When RbEuBeF6 [P21/m] is calculated with r²SCAN, the mean Bader basin volume (Rb) is 24.6 Å³, the mean Bader basin volume (Eu) is 14.1 Å³, the mean Bader basin volume (Be) is 1.3 Å³ and the mean Bader basin volume (F) is 14.7 Å³.
When Sr6As2PI3 [C2/m] is calculated with r2SCAN+rVV10, the volume is 35.0 Å³ per atom.
When Ir2 N1 Ta4 [Fd-3m] is calculated with r²SCAN, the unscreened plasma energy of free electrons is 2.63 eV, the lowest plasmon is 23.25 eV, the plasmonic quality −ε1/ε2 at 633 nm is 0.22, the sunlight absorbed by an opaque piece is 39 %, the daylight through a 10 nm film is 25 % and the mean interband ε2 from 800 to 2500 nm is 56.
When Ba1 O6 Sc4 [Cmcm] is calculated with r²SCAN, the interband ε2 (3 eV) is 0.53 and the interband ε2 (5 eV) is 0.87.
When CsLi2CeBr6 [R-3] is calculated with r2SCAN+U, the magnetisation is 0.031 T.
We ran r²SCAN on Ag2 Cs2 F7 K1 [I4/mmm] and found that its interband ε2 (0.5 eV) is 7.5, its interband ε2 (0.75 eV) is 16, its interband ε2 (1 eV) is 6.8, its interband ε2 (1.25 eV) is 3.6, its interband ε2 (1.5 eV) is 0.97 and its interband ε2 (2 eV) is 0.42.
We ran r2SCAN+rVV10 on K1 Lu5 S8 [C2/m] and found that its energy above hull is 27 meV/atom, its cohesive energy is 5.72 eV/atom and its density is 5.63 g/cm³.
When Cl6 In1 Li1 Mn1 [P4_2nm] is calculated with r2SCAN+U, the mean Bader basin volume (Li) is 3.7 Å³, the mean Bader basin volume (Mn) is 11.5 Å³, the mean Bader basin volume (In) is 13.7 Å³ and the mean Bader basin volume (Cl) is 29.6 Å³.
When N5 Sc4 Ti1 [I4/mmm] is calculated with r²SCAN, the resistivity times mean free path along worst axis is 43.3 ×10⁻¹⁶ Ω m².
When Al2 Fe1 Mn1 [I4/mmm] is calculated with r²SCAN (remark: metallic, and in good metals electrons carry most of the heat), the bulk over shear modulus is 1.70, the longitudinal sound speed is 6.44 km/s, the transverse sound speed is 3.70 km/s, the mean sound speed is 4.11 km/s, the Debye temperature is 515 K and the minimum lattice thermal conductivity is 1.4 W/(m K).
When Bi1 Ga2 O8 Ru1 [Cmmm] is calculated with r2SCAN shifted to the HSE06 gap, the refractive index at 589 nm (along a) is 3.56, the refractive index at 589 nm (along b) is 2.81 and the refractive index at 589 nm (along c) is 3.29.
We ran r²SCAN on Sr6AgIn5 [Cmmm] and found that its elastic constant (C11) is 60.6 GPa, its elastic constant (C12) is 6.5 GPa, its elastic constant (C13) is 24.4 GPa, its elastic constant (C22) is 62.2 GPa, its elastic constant (C23) is 23.6 GPa and its elastic constant (C33) is 45.7 GPa.